Q: What does r2SCAN+rVV10 give for the (100) face of Ga2ZrLi (space group P4/mmm)?
A: The surface energy is 1.5 J m-2.

Q: What does r2SCAN give for RuGdC (space group P-6m2)?
A: The net spin moment is 2.5 μ_B/atom.

Task: estimate the r2SCAN result for AlPdSm (space group Pnma) (remark: 4f moments left out).
Answer: net spin moment 0.0 μ_B/atom

Q: What does r2SCAN give for LuPt3B (space group P4mm)?
A: The calculated density is 16.52 g cm⁻³, the decomposition energy (negative if stable) is -55 meV/atom, the cohesive energy is 6.46 eV/atom and the Fermi-level density of states is 0.17 per eV per atom.

Q: What does PBE give for IrSc3 (space group Pm-3m)?
A: The net spin moment is 0.0 μ_B/atom.

Q: What does PBE-D3(BJ) give for LAU-type GaPO4 (380 K, 3 bar)?
A: The excess energy over the quartz structure is 11.9 kJ/mol per T.

Task: estimate the r2SCAN result for Pd4YLaBa2 (space group Pmm2).
Answer: net spin moment 0.0 μ_B/atom

Q: What does r2SCAN+rVV10 give for Tl2ZnO2Cl4 (space group C2/m)?
A: The volume is 20 Å^3/atom.

Q: What does our DFT code (PBEsol) give for Si: the Si(001) surface with 1 F, 1 Si and 1 H added, structure 16b5d8?
A: The energy relative to the starting structure is -0.71 eV.

Q: What does r2SCAN give for NbInMg2O6 (space group R3)?
A: The calculated density is 5.22 g cm⁻³, the decomposition energy (negative if stable) is 26 meV/atom and the cohesive energy is 5.62 eV/atom.

In experiments on NiP2 (pyrite, Pa-3), the density is 4.7 g/cm³.
Task: estimate the r2SCAN result for pyrite-type NiP2 (no spin).
Answer: calculated density 4.98 g cm⁻³, cohesive energy 4.23 eV/atom and Fermi-level density of states 0.059 per eV per atom

Q: What does r2SCAN give for the (10-11) surface of Cr2N (space group P-31m)?
A: The surface energy is 2.0 J m-2.

Task: estimate the r2SCAN result for Ba2BiNiO6 (space group Fm-3m).
Answer: net spin moment 0.0 μ_B/atom

Task: estimate the Quantum ESPRESSO (PBE, charged gate) result for F|Si3|H at +1.5% strain with 17×10¹² holes per cm².
Answer: bandgap Stark shift 28 meV and gate-stack CET 1.77 nm

Q: What does RPBE give for the (201) surface of La2Pt2Pb (space group P4/mbm)?
A: The DFT (RPBE) adsorption energy for C* is 3.47 eV, the *CH3 adsorption energy ΔE from RPBE is 0.79 eV and the C adsorption energy minus CH3 adsorption energy (RPBE) is 2.68 eV.

Task: estimate the r2SCAN result for Ga4Pd3 (space group Im-3m).
Answer: net spin moment 0.0 μ_B/atom